triclinic As2 Ga2 In1 Sb1 [P1] by PET-OMAD-S (machine-learned potential) → volume per atom 26.3 Å^3/atom